{"formula": "Hf₂MnVPt₄", "sg": "Cmmm", "case": "on the lattice of Mo2MnVPt4", "xc": "DFT-r2SCAN", "remark": "without LO-TO splitting", "highest Γ-point phonon frequency [cm^-1]": 269}